Calculated properties

## zinc tungsten oxide [P2/c, #13]
GW (G₀W₀@HSE06) results
calculated smallest direct gap: 4.946 eV

## ordered In0.6Al0.4P0.2Sb0.8 [R3m, #160], ε_biax = +3% in the (0001) plane, all other strains zero
PBE0 results
calculated smallest direct gap: 0.665 eV

## Ba2MgS3 [Immm, #71]
HSE06 hybrid DFT results
calculated smallest direct gap: 3.121 eV

## Cd4Mg2SSe4Te [C2/m, #12], -0.75% (001) biaxial strain
HSE06 hybrid DFT results
calculated smallest direct gap: 0.446 eV
strain energy: 0.959 meV per atom
average in-plane stress (σ_xx + σ_yy)/2 (tensile > 0): -0.915 GPa

## BaCdO2 [R-3m, #166]
B3PW91 results
calculated smallest direct gap: 3.888 eV

## I4RbSTa [C2, #5], using the RbTaSBr4 cell parameters
vdW-DF3-opt2 results
calculated smallest direct gap: 0.740 eV

## CsO2Sc [P4/nmm, #129], using the RbScO2 cell parameters
DFT-LDA results
calculated smallest direct gap: 3.326 eV

## BaO6SSe [R3, #146], +0.8% (0001) biaxial strain
rVV10 results
calculated smallest direct gap: 3.062 eV

## GaAl3SbAs3 [R3m], -3.6% uniaxial strain along [1-100]
M08-HX results
calculated smallest direct gap: 3.581 eV

## Sr2MgSb2 [Cmc21], -2.4% uniaxial strain along [001], other dimensions held
TASK results
calculated smallest direct gap: 1.988 eV

## AuInLiY [F-43m, #216], using the LiYAuAl cell parameters
HSE06 hybrid DFT results
calculated smallest direct gap: 1.423 eV

## AlAsBiIn [P-4m2, #115], using the InAlAsSb cell parameters
HSE06 hybrid DFT results
calculated smallest direct gap: 0.211 eV